Ca6NbO8 in I4/mmm, neutral O vacancy (6-fold site), 30-atom cell / r²SCAN / DOS within ~0.4 eV of E_F 0.406 states/eV per atom
Nb6Si3S3Te2Se in P31m / r2SCAN+D3(BJ) / DOS within ~0.4 eV of E_F 0.370 states/eV per atom / energy of mixing ΔE_mix (reference states: Nb2SiSTe and Nb2SiSSe, both in space group P3m1) 0.376 meV per atom
PtGaGe in #216, neutral Ge antisite on the Ga site, cell size N_atoms = 24 / SCAN+rVV10 / DOS within ~0.4 eV of E_F 0.283 states/eV per atom
Ba2VS4 in #11, In dopant on a vanadium site, 1/4 substitution / HSE12 (remark: doubtful: the cell isn't fully relaxed) / DOS within ~0.4 eV of E_F 0.000 states/eV per atom / total magnetic moment per cell 2 μ_B / maximum site-projected spin moment 0.953 μ_B